When marcasite-type RuTe<sub>2</sub> is calculated with r²SCAN, the EFG tensor eigenvalue V<sub>zz</sub> for Ru is -4.13 ×10²¹ V/m², the η<sub>Q</sub>(Ru) is 0.60, the magnitude of the Ru quadrupole coupling constant is 46.0 MHz, the highest Ru NQR frequency is 13.0 MHz, the EFG tensor eigenvalue V<sub>zz</sub> for Te is 34.1 ×10²¹ V/m² and the η<sub>Q</sub>(Te) is 0.38.